Calculated properties

* (1 0 0) PtBi2 surface in I4/mmm, No. 139, 8.5 Å thin film: DFT-PBEsol mean nearest-neighbour (NN) spacing 2.842 Å, film thickness (nucleus to nucleus) 6.633 Å, minimum interatomic distance 2.712 Å
* Ti2N in R-3m, No. 166: PET-MAD-S 1.6 (machine-learned potential) K_0 167 GPa
* orthorhombic tridymite (SiO2) in C2221, No. 20, (1 1 0) slab, 13.2 Å thin film: DFT-PBE conduction band minimum below the vacuum level 4.92 eV; vs experiment: SiO2 (amorphous): electron affinity = 0.9 eV (300 K, approximate)
* (1 1 0) Ir4ZnAlB4 surface in C2/m, No. 12, 5.7 Å thin film: DFT-PBEsol WF 4.76 eV
* (1 0 1) La2O2Te surface in I4/mmm, No. 139, 7.9 Å thin film: hybrid DFT (HSE06) ionization energy 3.18 eV
* CoPtSi4 in P4/mmm, No. 123: DFT-PBEsol volume per atom 14.2 Å³ per atom
* (1 0 0) NaFeAs surface in P4/nmm, No. 129, 3.9 Å thin film: DFT-PBE (remark: doubtful) surface energy per unit area 0.92 J m⁻²
* (1 1 0) RuRhAl2 surface in P4/mmm, No. 123, 8.4 Å thin film: DFT-PBEsol mean nearest-neighbour (NN) spacing 2.544 Å, film thickness (nucleus to nucleus) 6.285 Å, minimum interatomic distance 2.517 Å
* Ag2NiSn in Pmn21, (100) surface, 6.8 Å film: DFT-PBEsol WF 4.66 eV
* (0 1 0) BaSeS surface in Cc, No. 9, 4.9 Å thin film: DFT-PBE calculated min. direct gap 1.742 eV
* Hf2MoSiC4 in P3m1, No. 156, Ti at the Hf position (site 1 of 2), substitution level 1/8: DFT (r2SCAN) density of states within about 0.4 eV of the Fermi energy 0.449 states/eV per atom
* NaAlGe in P4/nmm, (100) surface, 12.4 Å film: DFT (r2SCAN) ionization energy 3.36 eV